Calculations on CaHfPt2 in P4/mmm with anisotropic Eliashberg theory in r2SCAN yield a Tc within anisotropic Migdal-Eliashberg theory at the r2SCAN level of 0.1 K. With r2SCAN with independent particles and HSEsol's gap, at long wavelengths, we obtain for Ba3Al2Sb4 in Pnma (gap: own, wavelength: 589, thickness: 500) a static refractive index in the independent-particle approximation of 3.237 and an IPA birefringence Δn(0) in the static limit of 0.120. Calculations on Sc2Hf3N4(10-14) surface in P-3m1 with DFT (r2SCAN) yield a work function φ of 2.49 eV. With linear response in r2SCAN, we obtain for PdAsSe in P213 a λ_ep (r2SCAN, with any SOC correction) of 0.52.